rubidium magnesium iron hydride Rb2MgFeH6 [P-3m1, No. 164]
functional: MACE-MPA-0+D3(BJ) (machine-learned potential)
shear modulus (Hill average): 11.09 GPa
Young's modulus (Hill average): 29.27 GPa
elastic constant C11: 40.49 GPa
elastic constant C12: 20.87 GPa
elastic constant C13: 1.33 GPa
elastic constant C33: 131.4 GPa

Sc6Ge2N [Fm-3m]
functional: PET-MAD-S 1.6 (machine-learned potential)
shear modulus (Hill average): 34.92 GPa
Young's modulus (Hill average): 92.73 GPa
elastic constant C11: 117.6 GPa
elastic constant C12: 75.88 GPa
elastic constant C44: 49.30 GPa
highest zone-centre vibration of the computed cell: 507.1 cm⁻¹

Ba8Pt3Pd2 intermetallic [C2/m, No. 12]
functional: PET-OMAD-S (machine-learned potential)
shear modulus (Hill average): 10.98 GPa
Young's modulus (Hill average): 28.87 GPa
Poisson's ratio (Hill average): 0.314
longitudinal speed of sound in a polycrystal: 2.550 km/s
transverse speed of sound in a polycrystal: 1.328 km/s
elastic Debye temperature: 130.6 K

BaMg5Ga2 intermetallic [Immm, No. 71]
functional: PET-MAD-S 1.6 (machine-learned potential)
shear modulus (Hill average): 24.67 GPa
Young's modulus (Hill average): 60.53 GPa
Poisson's ratio (Hill average): 0.227
longitudinal speed of sound in a polycrystal: 4.607 km/s
transverse speed of sound in a polycrystal: 2.739 km/s
elastic Debye temperature: 308.2 K

magnesium cadmium zinc oxide MgCd2ZnO4 [Cmmm, No. 65]
functional: MACE-MPA-0 (machine-learned potential)
shear modulus (Hill average): 42.15 GPa
Young's modulus (Hill average): 112.5 GPa
Poisson's ratio (Hill average): 0.334
longitudinal speed of sound in a polycrystal: 5.139 km/s
transverse speed of sound in a polycrystal: 2.564 km/s
elastic Debye temperature: 371.5 K

CaYPS [R3m, No. 160]
functional: MACE-MPA-0 (machine-learned potential)
shear modulus (Hill average): 45.24 GPa
Young's modulus (Hill average): 110.6 GPa
elastic constant C11: 126.3 GPa
elastic constant C12: 32.97 GPa
elastic constant C13: 41.55 GPa
elastic constant C33: 112.5 GPa

copper cadmium indium selenide Cu2CdIn2Se5 [Cm, No. 8]
functional: GGA-PBEsol
shear modulus (Hill average): 20.63 GPa
Young's modulus (Hill average): 55.57 GPa
Poisson's ratio (Hill average): 0.346
longitudinal speed of sound in a polycrystal: 3.901 km/s
transverse speed of sound in a polycrystal: 1.891 km/s
elastic Debye temperature: 216.8 K

FeCoPt2O6 [Cmmm]
functional: SevenNet-l3i5 (machine-learned potential)
shear modulus (Hill average): 54.47 GPa
Young's modulus (Hill average): 149.7 GPa
highest zone-centre vibration of the computed cell: 658.8 cm⁻¹
energy of mixing from CoPtO3 and FePtO3 in the Cmmm structure: -28.67 meV/atom
Poisson's ratio (Hill average): 0.374
longitudinal speed of sound in a polycrystal: 5.455 km/s

silver orthoarsenate [R3c, No. 161]
functional: r²SCAN
shear modulus (Hill average): 12.09 GPa
Young's modulus (Hill average): 34.50 GPa
elastic constant C11: 90.00 GPa
elastic constant C12: 66.38 GPa
elastic constant C13: 75.37 GPa
elastic constant C33: 93.81 GPa

Be2SnGeP4 [I-4]
functional: SevenNet-l3i5+D3(BJ) (machine-learned potential)
shear modulus (Hill average): 37.45 GPa
Young's modulus (Hill average): 97.21 GPa
elastic constant C11: 111.2 GPa
elastic constant C12: 59.63 GPa
elastic constant C13: 65.01 GPa
elastic constant C33: 121.0 GPa

PtPd4Cu4 intermetallic [I4/mmm, No. 139]
functional: EAM (force field)
shear modulus (Hill average): 47.06 GPa
Young's modulus (Hill average): 128.0 GPa
elastic constant C11: 237.8 GPa
elastic constant C12: 86.75 GPa
elastic constant C13: 135.5 GPa
elastic constant C33: 180.3 GPa

Hf5TaFe4 intermetallic [P4/mmm, No. 123]
functional: PET-OMat-S (machine-learned potential)
shear modulus (Hill average): 71.31 GPa
Young's modulus (Hill average): 186.5 GPa
elastic constant C11: 290.6 GPa
elastic constant C12: 90.26 GPa
elastic constant C13: 109.8 GPa
elastic constant C33: 254.6 GPa

VPd intermetallic [P4/mmm, No. 123]
functional: MEAM (force field)
shear modulus (Hill average): 61.97 GPa
Young's modulus (Hill average): 170.0 GPa
elastic constant C11: 266.7 GPa
elastic constant C12: 167.3 GPa
elastic constant C13: 213.7 GPa
elastic constant C33: 290.5 GPa

Be4Sn4P6BiSb [P1, No. 1]
functional: GGA-PBEsol
remark: doubtful: it relaxed to a cell whose proportions differ from the given one's by over 8%
shear modulus (Hill average): 43.27 GPa
Young's modulus (Hill average): 107.3 GPa
highest zone-centre vibration of the computed cell: 582.1 cm⁻¹
energy of mixing from Be2Sn2P3Sb and Be2Sn2P3Bi in the C2 structure: 0.569 meV/atom
Poisson's ratio (Hill average): 0.240
longitudinal speed of sound in a polycrystal: 5.056 km/s

Ga8AsP3Sb4 [C2/m, No. 12]
functional: MACE-MPA-0 (machine-learned potential)
shear modulus (Hill average): 24.65 GPa
Young's modulus (Hill average): 64.17 GPa
highest zone-centre vibration of the computed cell: 216.1 cm⁻¹
energy of mixing from Ga2PSb and Ga2AsSb in the C2/m structure: 2.830 meV/atom
Poisson's ratio (Hill average): 0.302
longitudinal speed of sound in a polycrystal: 3.769 km/s

Cu3Ru3Nb2 [P-3m1]
functional: PET-OMat-S (machine-learned potential)
shear modulus (Hill average): 72.09 GPa
Young's modulus (Hill average): 191.6 GPa
elastic constant C11: 296.6 GPa
elastic constant C12: 151.3 GPa
elastic constant C13: 120.5 GPa
elastic constant C33: 303.6 GPa